{"compound": "PdIrSi2", "space_group": "No. 25", "method": "GGA-PBE", "bulk modulus [GPa]": 191}
{"compound": "AlPN2", "space_group": "No. 187", "method": "PBEsol+D3(BJ)", "remark": "doubtful", "mean Fermi velocity [10⁵ m/s]": 5.030}
{"compound": "TiHfSi2", "space_group": "No. 65", "method": "revTPSS", "theoretical band gap [eV]": 0.00}
{"compound": "Sn2NiCu4Ag", "space_group": "No. 6", "method": "MACE-MPA-0 (machine-learned potential)", "energy of formation [eV per atom]": 0.01}